Simulation summary

- Ca2Ni3ZnSi4 [No. 115], neutral point defect Vac_Si (site 3 of 3), 30-atom cell, μi = μi(pure element): DFT-r2SCAN energy of formation 1.98 eV
- Y4AuAl3 [No. 123]: PET-MAD-S 1.6 (machine-learned potential) atomic volume 23.3 Å³ per atom
- Sr2PtPd3Ga4 [P-4m2], Pb substituting for Ga (site 1 of 3), 1 in 16: rev-vdW-DF2 (remark: doubtful: it includes the strain energy of another functional's geometry) energy of substitution 0.79 eV
- ZrTiPdIn [P4mm], (110) surface, 6.4 Å film: HSEsol density of states N(E) averaged over approximately EF ± 0.2 eV 0.483 states/eV per atom
- BaCoSi2 [No. 59], point defect Sr_Ba, 1/8 substitution: DFT-PBEsol energy of substitution 0.07 eV
- HfZrS3Te [No. 10]: HISS computed E_LUMO − E_HOMO 0.057 eV
- KRuPb2O6 [No. 14], (010) slab, t_film = 9.4 Å: DFT-r2SCAN (remark: doubtful) surface formation energy 0.25 J m-2
- Cs3Bi3S3TeSe2 [No. 8]: DFT-PBEsol (remark: doubtful) static dielectric constant ε0 33.9
- SrMg2Rh [No. 63], (001) slab, t_film = 12.0 Å: DFT (LDA) E_vac − EF 3.42 eV
- IrRh8 [I4/mmm], (001) surface, 5.7 Å film: DFT (LDA) density of states N(E) averaged over approximately EF ± 0.2 eV 1.532 states/eV per atom
- InGaNb2O8 [No. 3]: LAK electron effective mass m* 1.71 mₑ
- HfNbNiGe2 [C2/m], Cu substituting for Ni, 1 in 6: r2SCAN+rVV10 density of states N(E) averaged over approximately EF ± 0.4 eV 0.448 states/eV per atom
- Mg3La3Ir2Au [P31m], neutral Mg interstitial, 27-atom cell, from the pure elements: vdW-DF-cx (remark: doubtful: it includes the strain energy of another functional's geometry) energy of formation 3.01 eV
- Ag9Cu [No. 123]: DFT-PBEsol density of states N(E) averaged over approximately EF ± 0.2 eV 0.278 states/eV per atom, shear modulus (VRH average) 38.56 GPa, polycrystalline Young's modulus (Hill) 104.7 GPa, elastic stiffness constant C11 186.8 GPa, elastic stiffness constant C12 71.93 GPa, elastic stiffness constant C13 109.8 GPa
- Zr5Ru [No. 123], neutral point defect Vac_Zr (site 2 of 3), zirconium-rich, 24 atoms/cell: DFT-r2SCAN energy of formation 3.18 eV
- Na3Bi [P-3c1], Si substituting for Bi, 1 in 6: DFT-PBEsol total magnetization of the cell 0.920 μB